Compound & System & Theory & Remark & Result \\
\hline
reaction RuCp2* → Ru(cyclo[CCHCHCHCH])(Cp)* + H* on Ru(0001) precovered with 3.8 NH per nm² & A = 1.59 nm² & optB88-vdW//rev-vdW-DF2 & the same calculation in rev-vdW-DF2 missed its lab check on clean surfaces' barriers; any barrier to entering the layer is left out & apparent activation barrier, referenced to the gas-phase reactant -0.37 eV \\
dissociation of adsorbed MoO$_2$Br$_2$ into adsorbed MoOBr$_2$ and O on H-precovered Mo(110) (10.7 H atoms per nm²) & A = 1.12 nm² & rev-vdW-DF2 & this method missed its lab check on clean surfaces' barriers; the layer rearranges into a higher form than its reference, and a lower one may exist & apparent activation barrier, referenced to the gas-phase reactant -3.91 eV; change in transition-state energy from the clean surface, with both energies relative to the gas 1.17 eV \\